Calculated properties

Task: estimate the r2SCAN ΔSCF on r2SCAN+rVV10 geometries result for a surface Ti atom (bonded to 5 O, and to F of the adsorbate; 0.8 Å below the adsorbate-free surface's top heavy atom) beside intact adsorbed CHF3 on clean (101)-oriented anatase-type TiO₂ surface (adsorbed at a surface density of 0.86 × 10¹⁴ per cm²) (remark: its lab check passed, but had no case like this; less sure for a transition metal in a compound).
Answer: Ti 2p3/2 chemical shift referenced to the substrate's own Ti 2p3/2 line -0.03 eV, Ti 2p3/2 core-level shift excluding final-state screening, relative to the same line of the substrate -0.28 eV and final-state relaxation term in BE(Ti 2p3/2) − BE(substrate Ti 2p3/2) 0.25 eV

Q: What does r2SCAN ΔSCF on r2SCAN+rVV10 geometries give for a surface Ti atom (bonded to 5 N, and to C of the adsorbate; 0.1 Å below the adsorbate-free surface's top heavy atom; one of 4 alike) beside reacted CF (split into C (on N and Ti) and F (on Ti)) on bare TiN(100) (coverage 0.86 per nm²) (remark: its lab check passed, but had no case like this; other products may be lower)?
A: The Ti 2p3/2 chemical shift referenced to the substrate's own Ti 2p3/2 line is 0.17 eV, the Ti 2p3/2 core-level shift excluding final-state screening, relative to the same line of the substrate is 0.23 eV and the final-state relaxation term in BE(Ti 2p3/2) − BE(substrate Ti 2p3/2) is -0.06 eV.